DFT results

[r²SCAN] amorphous ternary oxide containing indium and gallium in a mole ratio of 2 to 1, O atom (bonded to 2 In and 2 Ga at 1.88 to 2.31 Å), defect-free, quenched sample 8 (remark: such values missed their lab check; a learned potential made the glass): quadrupole coupling C_Q of ¹⁷O = 2.90 MHz, field-gradient asymmetry η = 0.21
[LAK on r²SCAN geometries] amorphous phase of In-Ga-Zn-O with 1:4:1 cation stoichiometry, O atom (bonded to 2 In and 1 Ga; to 2 In, 1 Ga and 1 Zn without the defect; 2.20 Å from the defect) at interstitial H (charge -1; as a hydroxyl; nearest metals Zn at 2.3 Å, Ga at 2.3 Å, In at 2.5 Å, Ga at 2.8 Å and Ga at 3.0 Å) (remark: such values missed their lab check; a learned potential made the glass; metals trap two of the electrons, and in HSE06 such forms are almost never as stable as charge +1): quadrupole coupling C_Q of ¹⁷O = 4.45 MHz
[LAK on r²SCAN geometries] amorphous ternary oxide containing indium and zinc in a mole ratio of 5 to 1, O atom (bonded to 3 In; to 3 In and 1 Zn without the defect; 1.53 Å from the defect) at interstitial H (charge +1; as a hydroxyl; nearest metals Zn at 2.5 Å, Zn at 2.5 Å, In at 2.7 Å, In at 2.7 Å and In at 2.8 Å) (remark: such values missed their lab check; a learned potential made the glass): quadrupole coupling C_Q of ¹⁷O = 2.29 MHz
[r²SCAN] amorphous phase of In-Ga-Zn-O with 3:1:2 cation stoichiometry, O atom (bonded to 3 In and 1 Zn; 3.35 Å from the defect) at an O vacancy (charge 0; the missing O was bonded to 2 In, 1 Ga and 1 Zn; nearest metals In at 1.7 Å, Ga at 1.8 Å, In at 2.7 Å, Zn at 2.7 Å and Ga at 3.6 Å) (remark: such values missed their lab check; a learned potential made the glass): quadrupole coupling C_Q of ¹⁷O = -2.12 MHz, field-gradient asymmetry η = 0.62